First-principles data

Li on Ni's site in amorphous Ni50Ta50, mean over sites; RPBE on r2SCAN geometries (remark: not checked against measurements; a learned potential made the glass; only 2 sites gave a value; sites were chosen for an easy hop of the host's atom); binding energy to a neighbouring Ni vacancy (positive if they attract) -0.25 eV